With HSE06+D3, we obtain for C2H6IAs (Pbca, No. 61) a density of 2.628 g/cm³, a mean distance to the nearest neighbour of 1.327 Å, a lattice constant a of 6.673 Å, a lattice constant b of 11.17 Å, a lattice constant c of 15.73 Å and a mean distance from the As site to its 2 nearest neighbours of 1.957 Å.
With PBEsol, we obtain for Ni9AuSn2 (P4/mmm, No. 123) a density of 10.82 g/cm³, a mean distance to the nearest neighbour of 2.583 Å, a lattice constant a of 3.667 Å, a lattice constant c of 10.99 Å and a mean distance from the Ni site to its 12 nearest neighbours of 2.592 Å.
With r2SCAN, we obtain for WZnO2 (R-3m, No. 166) a density of 9.743 g/cm³, a mean distance to the nearest neighbour of 2.128 Å, a lattice constant a of 2.779 Å, a lattice constant c of 21.50 Å and a mean distance from the W site to its 6 nearest neighbours of 2.090 Å.
With r2SCAN, we obtain for PbCd4Te5 (R3m, No. 160) a density of 5.737 g/cm³, a mean distance to the nearest neighbour of 2.867 Å, a lattice constant a of 4.655 Å, a lattice constant c of 59.92 Å and a mean distance from the Te site to its first shell of neighbours of 2.884 Å.